According to HSE06 hybrid DFT, BaMgIn3Ga in P3m1 (remark: doubtful: it includes the strain energy of another functional's geometry) has a heat of formation of -0.32 eV per atom.
According to TM, W2O3Br4 in C2/m (remark: doubtful: it includes the strain energy of another functional's geometry) has a heat of formation of -1.31 eV per atom.
According to PET-OMat-S (machine-learned potential), an isolated sheet of TaMnTe2 in P21/c (1 monolayer) (remark: doubtful: it includes the strain energy of another functional's geometry) has a heat of formation of -0.27 eV per atom.
According to LAK, BaSe3 in Cmcm (remark: doubtful: it includes the strain energy of another functional's geometry) has a heat of formation of -1.14 eV per atom.
According to PET-OMat-S (machine-learned potential), SnGe5Se3Te3 in Cm has a heat of formation of -0.19 eV per atom.
According to RPA@r2SCAN, V3Si5Ge in C2 has a heat of formation of -0.35 eV per atom.
At the SOGGA11 level, VCr2Rh5 in I4/mmm (remark: doubtful: it includes the strain energy of another functional's geometry) shows a heat of formation of -0.20 eV per atom.
According to r2SCAN+SOC, HfNbCSn in P-3m1 (remark: doubtful: it includes the strain energy of another functional's geometry) has a heat of formation of -0.69 eV per atom.
At the HSE06 hybrid DFT level, CaBiO2Cl in P21/m shows a heat of formation of -2.06 eV per atom.
At the HSE06 hybrid DFT level, RhPt2Zn4 in I4/mmm (remark: doubtful: it relaxed to a cell whose proportions differ from the given one's by over 8%) shows a heat of formation of -0.60 eV per atom.
According to r2SCAN meta-GGA, NiCu4Al2 in R3m has a heat of formation of -0.08 eV per atom.
According to PET-OMat-S (machine-learned potential), TaV4Ni in Cmmm has a heat of formation of -0.05 eV per atom.
At the DFT (PBEsol) level, Sc3RuPt2 in P-3m1 shows a heat of formation of -1.01 eV per atom.
According to SevenNet-l3i5+D3(BJ) (machine-learned potential), Si5Ge3O16 in P1 has a heat of formation of -2.36 eV per atom.
According to r2SCAN+D3(BJ)-ATM+SOC, Ca6SeTe5 in C2/m (remark: doubtful: it includes the strain energy of another functional's geometry) has a heat of formation of -1.99 eV per atom.
At the HSE06 hybrid DFT level, Cs2RuF2I2Br2 in Fmmm shows a heat of formation of -1.56 eV per atom.
According to PET-MAD-S 1.6 (machine-learned potential), Sc5SiSeS3 in Cm has a heat of formation of -1.84 eV per atom.
At the DFT (PBEsol) level, ZrO2 in C2/m shows a heat of formation of -3.46 eV per atom. In the lab, ZrO2 (baddeleyite, P21/c) shows a formation enthalpy of -1097.5 kJ/mol (298.15 K).
At the HSE06 hybrid DFT level, Cd2Sn2AsP3 in Fmm2 (remark: doubtful: it includes the strain energy of another functional's geometry) shows a heat of formation of -0.14 eV per atom.
According to DFT (PBEsol), Zr4WGe3 in I4/mcm has a heat of formation of -0.74 eV per atom.
At the r2SCAN-L level, ScCo2ZnGe2 in P-3m1 (remark: doubtful: it includes the strain energy of another functional's geometry) shows a heat of formation of -0.35 eV per atom.
According to rMS-RPBEl, VWAsP in Pmn21 (remark: doubtful: it includes the strain energy of another functional's geometry) has a heat of formation of -0.43 eV per atom.
At the DFT-LDA level, MgGaAlSe2S2 in C2 shows a heat of formation of -1.00 eV per atom.
According to HSE06 hybrid DFT, Cd4OS3 in Pmn21 has a heat of formation of -0.80 eV per atom.
At the HSE06 hybrid DFT level, KEuPdO3 in C2/m (remark: doubtful: it includes the strain energy of another functional's geometry) shows a heat of formation of -1.81 eV per atom.
At the PET-MAD-S 1.6 (machine-learned potential) level, La2Ir3Hg in R-3m shows a heat of formation of -0.54 eV per atom.
According to HSE06 hybrid DFT, LaRhSi2 in P21/m (remark: doubtful: it includes the strain energy of another functional's geometry) has a heat of formation of -1.07 eV per atom.
According to DFT (PBEsol), MgRu2Sn2 in P4/mbm has a heat of formation of -0.16 eV per atom.
According to HSE06 hybrid DFT, ZnAlAsS in R3m has a heat of formation of -0.80 eV per atom.
According to DFT-LDA, Ti3Zn3N in Fd-3m (remark: doubtful: it includes the strain energy of another functional's geometry) has a heat of formation of -0.87 eV per atom.
According to BEEF-vdW, SrNiGe2 in R-3m (remark: doubtful: it includes the strain energy of another functional's geometry) has a heat of formation of -0.47 eV per atom.
At the PET-OMat-S (machine-learned potential) level, CaRhBi2 in P4/nmm shows a heat of formation of -0.45 eV per atom.